Calculated properties

1. amorphous SiO₂ surface with a coverage of 4.1 OH/nm², etch step (*O)3SiF + HF(g) + MeOH(g) → (*O)2SiF2 + *OH + CH3OH(g) (HF breaking the Si-O back bond, with MeOH as the proton's relay), attack on the 1.63 Å bond of the Si with pre-reaction bonds to F (1.58 Å) and O (1.60, 1.61, 1.63 Å), in a cell of 1.45 nm²: HSE06-D3(BJ)//r²SCAN+rVV10 with a CCSD(T) cluster correction (remark: not checked against measurements; one patch of a glass that a learned potential made; one site of one small amorphous model; the reference surface relaxed to a lower form; the surface is metastable, as it has a lower form) energy of co-adsorption of both molecules prior to reaction (exothermic negative) -1.18 eV, net energy change from isolated reactants to isolated products -1.28 eV, E(adsorbed products) − E(separated reactants) -1.99 eV, desorption energy of the gas-phase product 0.70 eV